When the etch step (*O)3SiF + H2(g) → (*O)2SiHF + *OH (H2 breaking the Si-O back bond) on hydroxylated (101) face of α-cristobalite (SiO2) bearing 4.9 Q³ silanols per nm² (lateral cell size: 1.63 nm²) is calculated with r²SCAN+rVV10 (remark: charges from the smooth valence density), the total Bader charge of the atoms that came from the gas (at the transition state) is -0.02 e and the total Bader charge of the atoms that came from the gas (with the products adsorbed) is 0.04 e. When the etch step *NH + HF(g) → F (on 1 Si) + *NH-H (HF splitting its H-F bond; once the site has reacted with 1 HF) on clean (10-10) face of beta-Si3N4 (lateral cell size: 1.32 nm²) is calculated with r²SCAN+rVV10 (remark: the surface is metastable, as it has a lower form; charges from the smooth valence density), the total Bader charge of the atoms that came from the gas (at the transition state) is -0.07 e and the total Bader charge of the atoms that came from the gas (with the products adsorbed) is -0.35 e.